Computed values

Task: estimate the HSE06 result for the Mg–F complex (Mg<sub>Hf</sub>–F<sub>O</sub>) in ferroelectric orthorhombic HfO<sub>2</sub> (charge 0, spin 1/2, on the O site with 3 Hf at a mean 2.10 Å, about C1 symmetry, nucleus: O with 3 Hf at 2.02 to 2.21 Å, 2.6 Å from the atom with the most spin) (remark: this charge is never the stable one; the electron may be partly the host's own).
Answer: p-projected spin magnetization within the atom's PAW sphere 0.058 electrons

Q: What does rev-vdW-DF2 give for the Nb_4 cluster on the clean wurtzite ZnO(10-10) surface (lowest total energy among the structures sampled, no cluster-surface reaction) (remark: the same calculation in r2SCAN+rVV10 missed its lab check; rests on an intact structure that is metastable against reacting with the surface; the flat form isn't level)?
A: The island binding energy per atom with respect to well-separated adatoms (> 0 if bound) is 1.45 eV, the detachment energy of one atom to an isolated adatom is 1.56 eV and the per-atom energy with the bulk metal as zero is 1.88 eV.

Q: What does LAK on r²SCAN geometries give for a Zn atom (bonded to 3 O and 1 H; to 4 O without the defect; 1.92 Å from the defect) at an O vacancy holding two H (charge 0; as two H on metals; the missing O was bonded to 4 Zn; nearest metals Zn at 1.9 Å, Zn at 1.9 Å, Zn at 1.9 Å, Zn at 2.2 Å and Ga at 3.5 Å) in amorphous In-Ga-Zn oxide (In:Ga:Zn = 5:1:6) (remark: such values missed their lab check; a learned potential made the glass)?
A: The C_Q (e²qQ/h) of ⁶⁷Zn is 28.3 MHz.

Q: What does RPBE//r²SCAN+rVV10 give for the etch step *In + *AsH2 + HBr(g) → *In-Br + AsH3(g) (HBr turning AsH2 into AsH3; once the site has reacted with 2 HBr) on bare InAs(110) (1.57 nm² cell) (remark: not checked against measurements)?
A: The ΔE<sub>ads</sub> prior to reaction (< 0 when bound) is 0.06 eV, the net energy change from isolated reactants to isolated products is -0.72 eV, the reaction energy from separated reactants to separated products at the most favorable site found is -1.03 eV and the energy of the adsorbed products relative to the separated reactants is 0.02 eV.

Task: estimate the ωB97M-V//ωB97X-D3(BJ) result for gaseous Mg(NH2)(NHtBu) (name: amido(tert-butylamido)magnesium) (remark: not checked against measurements).
Answer: vertical ionisation energy (VIE) 7.78 eV, adiabatic ionization energy 7.51 eV, EA_ad 0.12 eV and anion vertical electron detachment energy (VEDE) 0.69 eV

Task: estimate the HISS result for interstitial O next to interstitial O in β-Si3N4 (P63/m) (net spin 0 μB at charge 0 and 1 μB at charge -1, in a metastable form at charge -1) (remark: a lower electronic state was found; other motions may carry the capture; such barriers missed their lab check, and real ones can be far lower).
Answer: Marcus activation energy for electron capture by the defect in charge state 0 1.21 eV

Task: estimate the r²SCAN+rVV10 result for one HCl molecule in amorphous SiO2 of ordinary density, built by bond switching (at one cell's bottleneck, in a ring of 9 Si and 9 O atoms, centred 1.92 Å from the nearest atom of the undisturbed glass, closest contact H to O 2.20 Å, at the transition state) (remark: the glass is a bond-switching model).
Answer: q<sub>Bader</sub>(molecule) 0.02 e, bond distance within the molecule 1.276 angstrom, largest single-atom displacement of the glass network 0.71 angstrom and strain energy of the glass network 0.82 eV

Task: estimate the LAK on r²SCAN geometries result for a Ga atom (bonded to 5 O at 1.87 to 2.07 Å) in amorphous mixed oxide of indium, gallium and zinc in the atomic proportions 3:2:1 (quenched, defect-free, sample ID 3) (remark: such values missed their lab check; a learned potential made the glass).
Answer: ⁷¹Ga C_Q 19.1 MHz

Q: What does rev-vdW-DF2 on r²SCAN+rVV10 geometries give for the reaction Si-O + H2 → Si-H + H-O of one molecule with one Si-O bond in glassy SiO_x at x = 1.75 (Si<sub>40</sub>O<sub>70</sub> structural model) (at one Si–O bond (1.65 Å) chosen for its low-lying transition state, where the attacked Si has 2 O and 2 Si neighbors and the leaving O has 2 Si neighbors and a bond angle of 146°) (remark: barely checked against measurements; the glass is a bond-switching model; probably about 0.2 eV too low, to judge by coupled cluster on molecules)?
A: The E<sub>TS</sub> (vs. free gas + empty glass) is 1.84 eV and the E<sub>TS</sub> − E(lowest state of the molecule beside the bond) is 1.94 eV.

Q: What does transition-state theory on r²SCAN+rVV10 with PBEsol's prefactor give for a single Mn adatom at a type-A step edge (square microfacet) of Pt(111) (remark: this method missed its lab check on barriers; the slab's magnetism may be an artefact)?
A: The downhill hop rate across the step edge, per path, 25 °C is 1.4e+06 s⁻¹, the downhill hop rate across the step edge, per path, 100 °C is 2.5e+07 s⁻¹, the downhill hop rate across the step edge, per path, 250 °C is 6.7e+08 s⁻¹ and the downhill hop rate across the step edge, per path, 400 °C is 4.2e+09 s⁻¹.

Task: estimate the HSE06 result for an unsaturated bond on a Si atom bonded to three other Si atoms, close to the interface of HfSiO<sub>4</sub> on Si(001) (0.6 Å into the Si from interface 1, the upper (001) face of Si against HfSiO4, total charge -1, reaction: Si-H + H in a bond of the channel → bare Si + H2) (remark: one path at one site in one model; the bonds that change differ from those named; an end point may not be fully relaxed; this method missed its lab check).
Answer: energy of the initial state relative to the neutral dangling bond alone, H2 in the gas and an electron at the conduction edge of Si -0.05 eV, energy of the transition state relative to the neutral dangling bond alone, H2 in the gas and an electron at the conduction edge of Si 0.87 eV and energy of the final state relative to the neutral dangling bond alone, H2 in the gas and an electron at the conduction edge of Si -0.03 eV

Task: estimate the r²SCAN + T-matrix result for a Se atom occupying a C lattice site in 4H-SiC (4H, hex. C lattice site, uncharged) (remark: not checked against measurements).
Answer: lowest phonon resonance frequency (sharp or broad resonance) in the scattering phase shifts 5.4 THz

Q: What does DD-PBE0 on HSE06 geometries give for the Mg–Al complex (Mg<sub>Ti</sub>–Al<sub>Ti</sub>) in rutile (TiO<sub>2</sub>) (spin-1/2 center with charge 0 and roughly C1 symmetry) (remark: a lower, rearranged state exists)?
A: The net spin magnetization summed over all Al sites is 0.00 electrons, the net spin magnetization summed over all Mg sites is 0.01 electrons, the net spin magnetization summed over all O sites is 1.01 electrons and the net spin magnetization summed over all Ti sites is -0.02 electrons.

Task: estimate the PBE0-D3(BJ) on r²SCAN+rVV10 geometries result for the reaction Si-O + HCl → Si-Cl + H-O of one molecule with one Si-O bond in Hf<sub>2</sub>Si<sub>2</sub>O<sub>5</sub>N<sub>2</sub> in non-crystalline form (minimum from a search over such bonds) (remark: the same calculation in r2SCAN+rVV10 missed its lab check on reaction energies; a learned potential made the glass; the search is unsure in glasses with a metal; the attacked bond doesn't fully break).
Answer: overall reaction energy from the free gas molecule and guest-free glass to the product (negative if downhill) -0.20 eV

Task: estimate the r²SCAN on HSE06 geometries result for the F–Al complex (F<sub>O</sub>–Al<sub>Ge</sub>) in quartz-type GeO<sub>2</sub> (charge +1, spin 1/2, about C1 symmetry, nucleus: Al with 3 O at 1.68 to 1.82 Å and 1 F at 1.77 Å, part of the defect, 1.82 Å from the atom with the most spin) (remark: HSE06, which gave the structure, may spread the hole too far).
Answer: ²⁷Al C<sub>Q</sub> -17.1 MHz and N↑ − N↓ in the atom's Voronoi cell -0.015 electrons

Q: What does HSE06 ΔSCF on r²SCAN+rVV10 geometries give for an O atom (in C5H7O2; bonded to C, and to Ga of the surface; accepting an H bond from O) of reacted acetylacetone (enol) (split into C5H7O2 (on Ga) and H (on O)) on hydroxylated β-Ga2O3(010), with 5.8 terminal OH and 5.8 bridging OH per nm² (coverage 0.73 per nm²) (remark: its lab check passed, but had no case like this; other products may be lower)?
A: The O 1s core-level binding energy (CLBE, from the surface's pre-adsorption vacuum level, aligned to one measured peak) is 536.56 eV and the O 1s core-level shift with respect to the substrate line is 0.80 eV.